Compound, Symmetry, System, Functional, Electron affinity [eV]
La3Si6N11, P4bm, "(110) surface, ending in half a plane of La over 2 N, from the bulk band edges", HSE06, -0.44
Au2S (100) surface, #224, "top layer a half-occupied layer of Au, then S, from the bulk band edges", HSE06, 4.07
zinc-blende BP, F-43m, "(110) surface, ending in BP over BP, from the bulk band edges", r2SCAN, 4.27
ZnAl2S4 (001) surface, #82, "top layer a half-occupied layer of Al, then 2 S, from the bulk band edges", HSE06, 4.39